First-principles data

crystal	space group	case	method	remark	result
Au1 Cr1 Se4	P2/m	-	HSE06	-	magnetic moment 0.00 μB/atom
Al7GaP3As4Sb	Pm	-	HSE06	-	volume 22.7 Å^3/atom
Al1 In1 N6 Sc4	Amm2	-	HSE06	-	calculated min. direct gap 1.846 eV
Cs3 O4 Re1	I-42m	-	r2SCAN+D3(BJ)	doubtful	average electron effective mass 1.85 m_e
Ca2 Hg1 Pb1	Fm-3m	-	LDA	-	enthalpy of formation -0.74 eV per atom
Cu1 Ni2 Pb1	I4/mmm	-	LDA	doubtful: it includes the strain energy of another functional's geometry	enthalpy of formation 0.13 eV per atom
Al9 Pt2 Sr1	P6/mmm	-	r2SCAN	-	mass per unit volume 5.187 g/cm3; average nearest-neighbor distance 2.617 angstrom; a 8.148 angstrom; c-axis lattice parameter 4.013 angstrom; average nearest-neighbor distance at the 9-coordinate Pt site 2.572 angstrom
S3 Sn1	P4/mmm	-	LDA	-	volume 19.5 Å^3/atom
As2 Bi1 La3	P-3m1	-	HSE06	-	frequency of the lowest Γ-point optical mode (negative values denote imaginary frequencies) 69.27 1/cm
Ga1 Pd1 Sc1	P-6m2	-	HSE06	-	DOS near EF (about ±0.2 eV) 0.427 states/eV per atom; mean magnitude of the group velocity on the Fermi surface 5.821 10⁵ m/s
Mo1 Ta5 Ti2	I4/mmm	-	PET-OMAD-S (machine-learned potential)	without LO-TO splitting	highest Γ-point phonon frequency 229 1/cm
Ge1 O4 Zr1	I-4m2	constrained to the ZrSnO4 lattice	HSE06+BSE	-	binding energy E_bind of the lowest momentum-direct exciton 0.603 eV; lowest bright exciton energy 3.414 eV; n_BSE(589 nm) 2.165